Computed values

| Formula | Case | Functional | Remark | Isotropic component of the aluminum-27 hyperfine interaction [MHz] | ²⁷Al anisotropic hyperfine constant b (A∥ = a + 2b) [MHz] |
|---|---|---|---|---|---|
| aluminum nitride | Y-on-Al substitution paired with a C-on-N substitution, charge 0, spin 1/2, about C3v symmetry, nucleus: Al with 4 N at 1.88 to 1.89 Å, 4.19 Å from the atom with the most spin, mean of 6 alike | DFT-HSE06 | the isotropic part lacks core polarization | 0.72 | 0.49 |
| alpha-alumina | interstitial Ru atom, charge -1, spin 1/2, about C1 symmetry, nucleus: Al with 6 O at 1.80 to 1.99 Å, 4.55 Å from the atom with the most spin | DFT-HSE06 | this charge is never the stable one; the isotropic part lacks core polarization | 32.9 | 1.77 |